* a-SiO₂ (4.1 OH/nm²), (cyclopentadienyl)tris(dimethylamido)hafnium adsorbed on a full inhibitor layer of bis(dimethylamino)dimethylsilane (bound by SiMe2(NMe2)2 + H* → SiC4H12N* + C2H7N; 2.1 per nm²), less one molecule per cell,, supercell area of 1.45 nm²: transition-state theory on HSE06-D3(BJ)//r2SCAN+rVV10 (remark: not checked against measurements; one patch of a glass that a learned potential made; the reference layer relaxed to a lower form; the slab has a lower form; with estimated vibrations) Arrhenius activation energy of molecular desorption at 250 °C 0.84 eV, base-10 logarithm of the rate constant for desorption of the intact molecule in s⁻¹ at 150 °C 9.1, base-10 logarithm of the rate constant for desorption of the intact molecule in s⁻¹ at 250 °C 11.0, base-10 logarithm of the rate constant for desorption of the intact molecule in s⁻¹ at 350 °C 12.3
* MgO in Fm-3m, vacancy on Mg's site, charge -2: HSE (remark: a lower structure may have been missed; this charge state may not be the stable one) distance from the vacancy site to its 6 nearest O neighbors 2.23 Å
* Al(EtCp)(CH3)2 adsorbed on Al-terminated RuAl(100): detailed balance with unit sticking on rev-vdW-DF2 (remark: this method missed its lab check on binding energies) lg(k_des/s⁻¹) at T = 200 °C 0.9, lg(k_des/s⁻¹) at T = 300 °C 4.2, lg(k_des/s⁻¹) at T = 400 °C 6.5
* O solute atom at the [001] symmetric tilt Σ5 (210) grain boundary in face-centred cubic Rh, Γ = 1/0.81 atoms/nm²: r²SCAN (remark: only its sign was checked against measurements; the host has moments that may be an artifact) effect of solute on work of separation, per solute atom, Rice-Wang (positive = cohesion-enhancing, negative = embrittling), ground-state solute site on either fracture surface -1.90 eV, change in work of separation per unit area (solute at its most stable site on either fracture surface) -0.38 J/m²
* 1 ML H(fcc)/Ru(0001), Zr atom (bonded to 4 N, and to 3 Ru of the surface) of intact adsorbed Zr(NMe2)4, coverage = 0.99/nm2: PBEsol ΔSCF on r2SCAN+rVV10 geometries (remark: its lab check passed, but had no case like this; partly dissociated, with a bond stretched by over 18%; its calibration, in a metal, may not carry over; a bond of the surface opens; less sure for a transition metal in a compound) Zr 3d5/2 core-electron binding energy (CEBE) from E_F on a scale anchored to one measured line 180.06 eV
* 2H-MoS2 (P63/mmc) with Re on 12.5% of the Mo sites (2.3×10²¹ cm⁻³), bulk layered crystal, periodic array of neutral dopants, at the undoped r2SCAN+rVV10 lattice, no spin-orbit coupling: TASK on r2SCAN+rVV10 geometries (remark: not checked against measurements) band velocity at the Fermi surface normalized to the undoped band's (corrected for the dopant array's band folding) 1.12, retained spectral weight (unfolded band, Fermi surface) 84 %, Re band character at E_F 15 %, pre-doping band weight on the replaced atom at E_F 8.8 %
* monoclinic (P21/c) ZrO2 with Sc on 3.12% of the cation sites and Ta on 3.12% of the cation sites, stress-free, one quasi-random Zr30ScTaO64 cell: r2SCAN+rVV10 average effective coordination number of O 3.4, average bond distance of O to its bonded neighbors 2.138 Å
* gas-phase electron-impact dissociative ionization e + AlH₃(PH₃) → AlH₃⁺ + PH₃ + 2e: PBE0-D3(BJ)//ωB97X-D3(BJ) (remark: not checked against measurements) thermodynamic threshold energy at 0 K 10.89 eV
* *AlH₂I → *AlH₂ + *I on the Al/Rh-terminated RhAl(110) facet: harmonic transition-state theory on RPBE//rev-vdW-DF2 (remark: a bond is so stretched that an adsorbate may be little more than its pieces; the barrier may be far too high, as the path may not begin at the reactant's lowest pose; the saddle is mainly another motion than the bond's breaking) log10 of the forward rate constant in s⁻¹ at 200 °C 4.6, log10 of the forward rate constant in s⁻¹ at 300 °C 5.9, log10 of the forward rate constant in s⁻¹ at 400 °C 6.8
* amorphous Si3N4 with 4.3 NH2 and 4.3 NH per nm², reaction N-[C3H7Cl2Si]* + Ru(EtCp)2 → N-Ru(EtCp)* + [C3H7Cl2Si]EtCp (Ru(EtCp)2 = bis(ethylcyclopentadienyl)ruthenium) at a full inhibitor layer of trichloro(propyl)silane (bound by Si(nPr)Cl3 + H* → SiC3H7Cl2* + HCl; 2.6 per nm²), less one molecule per cell,, 1.16 nm² cell: rev-vdW-DF2//r2SCAN+rVV10 (remark: not checked against measurements; its edge-sharing tetrahedra may be unusually reactive; one patch of a glass that a learned potential made; the separated products may be too high; the slab has a lower form) reaction energy from the separated reactants to the separated products 3.08 eV
* the gas-phase dissociative electron attachment e⁻ + CoS → Co⁻ + S: PBE0-D3(BJ)//ωB97X-D3(BJ) (remark: not checked against measurements) thermodynamic threshold energy at 0 K 2.72 eV
* Ge(C₂H₄NO₂)(OH)₄⁻ (aq), octahedral, singlet, ligand bound by 1 amine N and 1 carboxyl O; ligand, in any protonation state: glycinate: ωB97M-V/SMD//B3LYP-D4 with no outer waters HOMO energy -10.056 eV, orbital energy of the possibly diffuse LUMO 0.786 eV, continuum-model energy of solvation -328.8 kJ/mol, total dipole moment (COM origin) 9.99 D
* gaseous AlMe2(SiMe3), name: dimethyl(trimethylsilyl)aluminium: r2SCAN-D4//ωB97X-D3(BJ) (remark: not checked against measurements) ionization energy without geometry relaxation 7.94 eV, ionization energy (adiabatic) 7.21 eV, electron affinity (adiabatic) 0.43 eV, anion vertical electron detachment energy (VEDE) 1.08 eV
* the aqueous cleavage of the Si-N bond of Si(NHSiH3)(NH2)2-NHSiH3 (a cluster model of silicon nitride) by water, 3 further explicit waters, in pure water, associative path: ωB97M-V/SMD//B3LYP-D4 (remark: this method missed its lab check) electronic energy ΔE of the prereaction complex referenced to the free reactants -36.2 kJ/mol, ΔE_elec of TS1 (Si-O formation) vs. separated reactants 30.5 kJ/mol, electronic energy ΔE of the first intermediate (an adduct) with the separated reactants as zero -68.4 kJ/mol, relative electronic energy of TS2 (H transfer, separated reactants as zero) -13.8 kJ/mol, relative electronic energy of the second intermediate (adduct, separated reactants set to zero) -23.6 kJ/mol, electronic energy of the hydrogen-transfer transition state (TS3) referenced to the infinitely separated reactants -18.3 kJ/mol
* Br-covered Pt(111) (0.9 Br atoms per nm² on the terrace), etch step *PtBr + *Br → PtBr2(g) (the Pt is an adatom, and takes Br from the terrace), cell area 1.07 nm²: r2SCAN+rVV10 (remark: its electronic state is in doubt) Bader charge of the reacting Br atom at the transition state -0.22 e
* adsorbed F atom on the bare (100) surface of NiO, adsorbate loading of 0.73 per nm²: rev-vdW-DF2//r2SCAN+rVV10 (remark: not checked against measurements; the gap nearly closes, so it's sensitive to the cell and method; no Hubbard U) adsorption energy (negative if bound) -3.57 eV, adsorption energy with respect to 1/2 F₂(g) -2.39 eV
* amorphous SiN:H network in which H makes up 20% of the atoms (Si₄₄N₆₂H₂₆ cell), reaction Si-H + H2 → Si-H + H2 of one molecule with one Si-H bond, at one 1.47 Å bond picked as typical, with the attacked Si bonded to 1 H and 3 N, and the leaving H to 1 Si, at the transition state: r2SCAN+rVV10 (remark: the glass is a bond-switching model; other bonds change too) imaginary frequency (rest of the glass fixed) 1254 cm-1, distance between the attacked Si and the leaving H 1.72 Å, d(Si–H) between the attacked atom and the attacking atom from the molecule 1.71 Å, r(attacking H···transferred H) 1.00 Å, distance between the leaving H and the transferred H 1.06 Å
* non-crystalline In–Ga–Zn oxide with [In]:[Ga]:[Zn] = 2:1:3, O atom (bonded to 2 In and 1 Ga; 2.50 Å from the defect) at an O vacancy (charge 0; the missing O was bonded to 1 In, 1 Ga and 2 Zn; nearest metals Ga at 1.7 Å, In at 1.9 Å, Zn at 2.0 Å, Zn at 2.6 Å and Ga at 2.8 Å): r²SCAN (remark: such values missed their lab check; a learned potential made the glass; it may ionize in a larger cell) C_Q(¹⁷O) -5.87 MHz, EFG asymmetry parameter η 0.82
* amorphous In-Zn oxide (In:Zn = 5:1), In atom (neighbours O at 2.08, 2.13, 2.22 and 2.22 Å; H at 1.84 Å; nearest metal Zn at 2.97 Å; 1.84 Å from the defect) at an O vacancy holding one H (charge +1; as H on metal; the missing O was bonded to 4 In; nearest metals In at 2.0 Å, In at 2.2 Å, In at 2.8 Å, In at 3.0 Å and In at 3.6 Å): LAK on r2SCAN geometries (remark: such values missed their lab check, which had only other elements; a learned potential made the glass) ¹¹⁵In C_Q -155 MHz, EFG asymmetry parameter η 0.46
* amorphous InGaZnO4 of low density (5.24 g/cm³), Zn atom (bonded to 4 O; 1.81 Å from the defect) at an O vacancy (charge +2; the missing O was bonded to 2 Ga and 2 Zn; nearest metals Zn at 1.8 Å, Zn at 2.5 Å, Ga at 2.5 Å, Ga at 2.6 Å and Zn at 3.5 Å): HSE06 on r2SCAN geometries (remark: such values missed their lab check; a learned potential made the glass; includes a lasting rearrangement of the glass) ⁶⁷Zn quadrupolar coupling constant C_Q 23.3 MHz
* the reaction Mo(N(CH3)2)4* → Mo(N(CH3)2)3* + N(CH3)2* on Mo(110): harmonic transition-state theory on RPBE//rev-vdW-DF2 log10 of the forward rate constant in s⁻¹ at 200 °C 13.0, log10 of the forward rate constant in s⁻¹ at 300 °C 13.1, log10 of the forward rate constant in s⁻¹ at 400 °C 13.1, log10(k_rev/s⁻¹) at 300 °C, per site at unit coverages -6.6, log₁₀ of the surface reaction probability per collision from the gas phase at 300 °C -4.9
* non-crystalline In–Ga–Zn oxide with [In]:[Ga]:[Zn] = 1:3:2, O atom (bonded to 1 In, 1 Ga and 1 Zn; 2.92 Å from the defect) at an O vacancy holding one H (charge +1; as H on metal; the missing O was bonded to 2 In, 1 Ga and 1 Zn; nearest metals Ga at 1.7 Å, In at 2.1 Å, In at 2.6 Å, Zn at 2.6 Å and Ga at 3.7 Å): r²SCAN (remark: not checked against measurements; a learned potential made the glass; without the cell's charged background, about 0.2 eV higher per unit of positive charge; with the core hole its sign may differ) ΔE_B(O 1s, initial state) with respect to the pristine-film O average -0.05 eV, initial-state chemical shift of the O 1s XPS binding energy from the same atom's defect-free value 0.05 eV
* TiN (100), bare, inhibitor layer of butylphosphonic acid (bound by BuPO3H2 → PC4H10O3* + ½ H2), supercell area of 1.78 nm²: rev-vdW-DF2//r2SCAN+rVV10 (remark: r2SCAN+rVV10 missed its lab check on layers' densities and losses; its electronic state is in doubt) areal density at saturation (limit: no sites left, or further molecules bound more than 2.0 eV less strongly than the first) 5.6 molecules per nm²
* H/Si(111) at a coverage of one H on every top-layer Si atom, etch step (*Si)3Si• + Br2(g) → (*Si)3SiBr + Br(g) (the dangling bond taking Br from Br2), in-plane cell area of 1.15 nm²: HSE06-D3(BJ)//r2SCAN+rVV10 with a CCSD(T) cluster correction (remark: not checked against measurements; without the halogen atom's spin-orbit coupling) reaction energy from separated reactants to separated products -1.69 eV
* gaseous SiMe3Et, name: ethyltrimethylsilane: B2GP-PLYP-D3(BJ)//ωB97X-D3(BJ) (remark: not checked against measurements) ionization energy without geometry relaxation 9.91 eV, ionization energy (adiabatic) 8.78 eV
* bare W(110), reaction BuNH2 → C4H10N* + H* (by C-H scission; BuNH2 = butylamine), 1.13 nm² cell, gas at 10 Pa: transition-state theory on rev-vdW-DF2//r2SCAN+rVV10 (remark: this method missed its lab check on sticking probabilities) Arrhenius E_a of the reaction from the adsorbed state at 250 °C 0.43 eV, lg(k/s⁻¹) for the reaction starting from the adsorbed state, 250 °C 8.2, log10(k_rev/s⁻¹) at 250 °C 2.9, log10 of the reactive sticking coefficient at 250 °C 0.0
* the gas-phase dissociation WO2F → WOF + O: r2SCAN-D4//ωB97X-D3(BJ) (remark: not checked against measurements) 0 K bond dissociation energy 7.36 eV
* fragmentation pathway [AsH(NH₂)]⁺ → As(NH₂) + [H]⁺ (gas phase): ωB97M-V//ωB97X-D3(BJ) (remark: not checked against measurements; a ground state's spin is unsure) dissociation energy at 0 K 8.99 eV
* reaction of gaseous TiCl₄ with 4 SiH₃N(CH₃)₂(g) to give solid TiSi₂, 4 CH₃NCH₂(g), 2 SiCl₂(g) and 8 H₂(g): optB88-vdW//rev-vdW-DF2 (remark: this method missed its lab check, putting depositions too far uphill) reaction energy (electronic) 8.75 eV, ΔG_rxn (200 °C, each gas at 1 bar) 2.28 eV, ΔG_rxn (300 °C, each gas at 1 bar) 1.15 eV, ΔG_rxn (400 °C, each gas at 1 bar) 0.00 eV
* the gas-phase dissociative ionization e⁻ + AlMe(Me-amd) → Al(Me-amd)⁺ + CH3 + 2 e⁻, Me-amd: N,N'-dimethylacetamidinato: r2SCAN-D4//ωB97X-D3(BJ) (remark: not checked against measurements) thermodynamic threshold energy at 0 K 8.49 eV
* non-crystalline In–Ga–Zn oxide with [In]:[Ga]:[Zn] = 2:3:1, In atom (bonded to 6 O; 3.47 Å from the defect) at an O vacancy holding one H (charge +1; as H on metal; the missing O was bonded to 2 In, 1 Ga and 1 Zn; nearest metals Ga at 1.8 Å, In at 2.1 Å, Zn at 2.5 Å, In at 2.5 Å and In at 3.6 Å): r²SCAN (remark: such values missed their lab check, which had only other elements; a learned potential made the glass) ¹¹⁵In C_Q 92 MHz, EFG asymmetry parameter η 0.77
* hafnon (hafnium silicate), Hf vacancy, charge +1, spin 1/2, about C1 symmetry, nucleus: Si with 4 O at 1.60 to 1.70 Å, 1.7 Å from the atom with the most spin: PBEsol on HSE06 geometries (remark: the state is in doubt; the isotropic part lacks core polarization) ²⁹Si isotropic hyperfine coupling constant 27.1 MHz, ²⁹Si anisotropic hyperfine parameter b (with A∥ = a + 2b) -0.64 MHz